First-principles data

compound	symmetry	case	method	result
K4ZnAs2	R-3m, #166	-	PBE0@PBE	calculated bandgap 1.92 eV
antifluorite K2S	-	As-on-S substitution, 1 of 8 replaced	PBE	calculated largest energy gap near the Fermi level 1.359 eV; calculated highest occupied to lowest unoccupied eigenvalue gap 0.000 eV